DFT results

Compound & Symmetry & Functional & low-frequency dielectric constant \\
\hline
monoclinic C$_6$H$_6$N$_2$O$_4$Se & Cc & r2SCAN+D4 & 4 \\